Simulation summary

NaLi$_{3}$H$_{4}$Se$_{4}$ [No. 3]
functional: r2SCAN meta-GGA
formation energy: -0.72 eV/atom

CuBeSe$_{2}$ [No. 122]
functional: PET-OMat-S (machine-learned potential)
formation energy: -0.41 eV/atom

InGa$_{3}$N$_{4}$ [No. 160]
functional: DFT-LDA
remark: doubtful: it includes the strain energy of another functional's geometry
formation energy: -0.73 eV/atom

Al$_{3}$Mo$_{13}$ [No. 38]
functional: HSE06 hybrid DFT
formation energy: -0.04 eV/atom

HfNb$_{2}$CrC$_{4}$ [No. 12]
functional: r2SCAN meta-GGA
formation energy: -0.59 eV/atom

Nb$_{2}$Mn$_{3}$Rh [No. 194]
functional: r2SCAN meta-GGA
formation energy: -0.03 eV/atom

PtNi$_{3}$S$_{6}$ [No. 146]
functional: RPA@r²SCAN
formation energy: -0.38 eV/atom

RuFeCoGa [No. 216]
functional: r²SCAN+rVV10
formation energy: -0.23 eV/atom

Mg$_{2}$Ge$_{2}$S$_{3}$Se [No. 12]
functional: DFT-LDA
remark: doubtful: it includes the strain energy of another functional's geometry
formation energy: -1.01 eV/atom

C$_{7}$H$_{5}$P [No. 7]
functional: DFT-LDA
remark: doubtful: it includes the strain energy of another functional's geometry
formation energy: 0.26 eV/atom

W$_{2}$Mo$_{2}$CrC$_{5}$ [No. 38]
functional: TPSS
remark: doubtful: it includes the strain energy of another functional's geometry
formation energy: -0.16 eV/atom

MgTiPd4 [Cmmm]
functional: r2SCAN meta-GGA
formation energy: -0.55 eV/atom

ZrCo$_{4}$Al$_{5}$ [No. 123]
functional: r2SCAN meta-GGA
formation energy: -0.53 eV/atom

Tl$_{4}$SeS [No. 166]
functional: DFT (PBEsol)
formation energy: -0.30 eV/atom

Ge2BiSbTe6 [Cm]
functional: rev-vdW-DF2
remark: doubtful: it includes the strain energy of another functional's geometry
formation energy: -0.09 eV/atom

Sr2Cu2CdGe3 [Amm2]
functional: DFT (PBEsol)
formation energy: -0.36 eV/atom